{"compound": "Sn3Si3N8", "space_group": "Pm", "method": "DFT-PBEsol", "Si3N4–Sn3N4 mixing energy (P63/m endmembers as reference) [meV atom⁻¹]": 117.3}